Simulation summary

PtCoMo6 in P4/mmm, no. 123 by DFT-r2SCAN => cell length a 3.916 Å, c 7.724 Å
Cd2Rb2OSe2 in C2/m, no. 12, phosphorus at the selenium position (PSe), substitution level 1/8 by DFT-r2SCAN => cell length a 13.28 Å, b-axis lattice constant 4.328 Å, c 7.832 Å, mean distance between the dopant and its 3 nearest neighbours 2.568 Å, relative change in volume per atom 0.074 %
Ga3Al4N7 in R-3m, In substituting for Ga (site 1 of 2), 11.1% In by DFT-HSE06 => cell length a 2.922 Å, c 50.18 Å, mean distance between the dopant and its 6 nearest neighbours 2.188 Å, relative change in volume per atom 1.832 %
FeBa3N3 in P63/m, no. 176, carbon at the nitrogen position (CN), substitution level 1/12 by DFT-PBEsol => cell length a 7.949 Å, c 5.506 Å, mean dopant–nearest-neighbour distance 1.667 Å, relative change in volume per atom 0.832 %
TaHf2SSe5 in Cm, no. 8 by r2SCAN+D3(BJ) => cell length a 13.88 Å, b-axis lattice constant 3.627 Å, c 8.824 Å, volumetric mass density 7.558 g/cc, nearest-neighbor distance averaged over all atoms 2.582 Å, lattice parameter β (conventional cell) 107.3 deg
Ga7Te10 in R32, Li substituting for Ga (site 2 of 3), 1 in 14 by DFT-HSE06 => cell length a 14.75 Å, c 17.90 Å, mean distance between the dopant and its 4 nearest neighbours 2.732 Å, relative change in volume per atom 1.208 %
Sr2SiS4 in P21/m by DFT-HSE06 => cell length a 6.617 Å, b-axis lattice constant 6.661 Å, c 8.258 Å
WMo3 in Fm-3m by DFT-r2SCAN => cell length a 6.308 Å
Ru2Al3 in I4/mmm, In substituting for Ru, 1 in 10 by DFT-r2SCAN => cell length a 3.104 Å, c 14.46 Å, mean distance between the dopant and its 14 nearest neighbours 2.882 Å, relative change in volume per atom 3.027 %
AgNO3 in R-3c, no. 167, copper at the silver position (CuAg), substitution level 1/6 by DFT-r2SCAN => cell length a 5.074 Å, c 16.75 Å, mean distance between the dopant and its 6 nearest neighbours 2.185 Å, relative change in volume per atom -4.856 %
In5MnLa in P4/mmm, no. 123, cadmium at the indium position (CdIn) (12-fold site), substitution level 1/20 by DFT-PBEsol => cell length a 4.682 Å, c 7.597 Å, mean distance between the dopant and its 12 nearest neighbours 3.290 Å, relative change in volume per atom -0.170 %
Mo2WTaN4 in P-3m1, no. 164, titanium at the molybdenum position (TiMo), substitution level 1/8 by DFT-r2SCAN => cell length a 2.853 Å, c 11.52 Å, mean distance between the dopant and its 6 nearest neighbours 2.136 Å, relative change in volume per atom -0.363 %
Au4In4Bi3Sb in Cm by DFT-PBEsol => cell length a 8.196 Å, b-axis lattice constant 4.732 Å, c 16.02 Å
SnNbTi2 in Fm-3m, no. 225, indium at the tin position (InSn), substitution level 1/8 by DFT-r2SCAN => cell length a 6.577 Å, mean distance between the dopant and its 8 nearest neighbours 2.843 Å, relative change in volume per atom 0.130 %
Zn5Cd3S5Se3 in Pm, no. 6, bismuth at the selenium position (BiSe) (next to 3 Cd and 1 Zn), substitution level 1/6 by DFT-r2SCAN => cell length a 6.950 Å, b-axis lattice constant 3.981 Å, c 13.62 Å, mean distance between the dopant and its 4 nearest neighbours 2.741 Å, relative change in volume per atom 1.565 %
SnIn2Ba5 in Fmmm, no. 69, antimony at the tin position (SbSn), substitution level 1/4 by DFT-r2SCAN => cell length a 12.72 Å, b-axis lattice constant 12.72 Å, c 17.46 Å, mean distance between the dopant and its 8 nearest neighbours 3.749 Å, relative change in volume per atom -0.685 %